{"formula": "NbV2Sn", "sg": "P4/mmm", "xc": "r2SCAN", "plasma energy [eV]": 3.24, "Fermi velocity vF (rms) [×10⁵ m/s]": 2.97, "product of electrical resistivity ρ and carrier mean free path λ [×10⁻¹⁶ Ω m²]": 14.7, "ωp,min [eV]": 3.18, "ωp,max [eV]": 3.37, "ρ0λ along the best axis [×10⁻¹⁶ Ω m²]": 14.3}
{"formula": "SrAgAlGe2", "sg": "I-4m2", "xc": "r2SCAN", "plasma energy [eV]": 3.56, "Fermi velocity vF (rms) [×10⁵ m/s]": 5.26, "product of electrical resistivity ρ and carrier mean free path λ [×10⁻¹⁶ Ω m²]": 22.7, "ωp,min [eV]": 3.43, "ωp,max [eV]": 3.63, "ρ0λ along the best axis [×10⁻¹⁶ Ω m²]": 21.7}
{"formula": "Nb3W2B6", "sg": "Cmmm", "xc": "r2SCAN", "plasma energy [eV]": 5.40, "Fermi velocity vF (rms) [×10⁵ m/s]": 5.82, "product of electrical resistivity ρ and carrier mean free path λ [×10⁻¹⁶ Ω m²]": 10.6, "ωp,min [eV]": 4.56, "ωp,max [eV]": 5.89, "ρ0λ along the best axis [×10⁻¹⁶ Ω m²]": 8.68}
{"formula": "GdCo12B6", "sg": "R-3m", "xc": "r2SCAN", "plasma energy [eV]": 2.75, "Fermi velocity vF (rms) [×10⁵ m/s]": 2.20, "product of electrical resistivity ρ and carrier mean free path λ [×10⁻¹⁶ Ω m²]": 16.9, "ωp,min [eV]": 2.49, "ωp,max [eV]": 2.87, "ρ0λ along the best axis [×10⁻¹⁶ Ω m²]": 16.8}
{"formula": "Sr2Ir2CuSi3", "sg": "Amm2", "xc": "r2SCAN", "plasma energy [eV]": 2.90, "Fermi velocity vF (rms) [×10⁵ m/s]": 3.81, "product of electrical resistivity ρ and carrier mean free path λ [×10⁻¹⁶ Ω m²]": 24.6, "ωp,min [eV]": 2.78, "ωp,max [eV]": 3.06, "ρ0λ along the best axis [×10⁻¹⁶ Ω m²]": 22.4}
{"formula": "BaNiAl", "sg": "P2_13", "xc": "r2SCAN", "plasma energy [eV]": 2.77, "Fermi velocity vF (rms) [×10⁵ m/s]": 3.28, "product of electrical resistivity ρ and carrier mean free path λ [×10⁻¹⁶ Ω m²]": 22.5}
{"formula": "Ta3VRu4", "sg": "Pmmm", "xc": "r2SCAN", "plasma energy [eV]": 3.61, "Fermi velocity vF (rms) [×10⁵ m/s]": 3.45, "product of electrical resistivity ρ and carrier mean free path λ [×10⁻¹⁶ Ω m²]": 13.8, "ωp,min [eV]": 2.64, "ωp,max [eV]": 4.61, "ρ0λ along the best axis [×10⁻¹⁶ Ω m²]": 8.29}
{"formula": "SrLa2SnN", "sg": "P4/mmm", "xc": "r²SCAN+rVV10", "plasma energy [eV]": 3.24, "Fermi velocity vF (rms) [×10⁵ m/s]": 4.94, "product of electrical resistivity ρ and carrier mean free path λ [×10⁻¹⁶ Ω m²]": 23.4, "ωp,min [eV]": 3.01, "ωp,max [eV]": 3.35, "ρ0λ along the best axis [×10⁻¹⁶ Ω m²]": 21.7}
{"formula": "Sc5In2Sb", "sg": "I4/mcm", "xc": "r2SCAN", "plasma energy [eV]": 2.01, "Fermi velocity vF (rms) [×10⁵ m/s]": 2.25, "product of electrical resistivity ρ and carrier mean free path λ [×10⁻¹⁶ Ω m²]": 30.9, "ωp,min [eV]": 1.91, "ωp,max [eV]": 2.20, "ρ0λ along the best axis [×10⁻¹⁶ Ω m²]": 27.5}
{"formula": "SrPtN", "sg": "P4_2/mmc", "xc": "r2SCAN", "plasma energy [eV]": 4.70, "Fermi velocity vF (rms) [×10⁵ m/s]": 7.42, "product of electrical resistivity ρ and carrier mean free path λ [×10⁻¹⁶ Ω m²]": 16.7, "ωp,min [eV]": 1.03, "ωp,max [eV]": 5.71, "ρ0λ along the best axis [×10⁻¹⁶ Ω m²]": 11.3}
{"formula": "Y5Hf3N8", "sg": "R-3m", "xc": "r2SCAN", "plasma energy [eV]": 5.83, "Fermi velocity vF (rms) [×10⁵ m/s]": 9.73, "product of electrical resistivity ρ and carrier mean free path λ [×10⁻¹⁶ Ω m²]": 14.2, "ωp,min [eV]": 5.82, "ωp,max [eV]": 5.84, "ρ0λ along the best axis [×10⁻¹⁶ Ω m²]": 14.1}
{"formula": "NbRhIrGa", "sg": "I-4m2", "xc": "r2SCAN", "plasma energy [eV]": 2.87, "Fermi velocity vF (rms) [×10⁵ m/s]": 4.11, "product of electrical resistivity ρ and carrier mean free path λ [×10⁻¹⁶ Ω m²]": 28.5, "ωp,min [eV]": 2.04, "ωp,max [eV]": 4.04, "ρ0λ along the best axis [×10⁻¹⁶ Ω m²]": 15.9}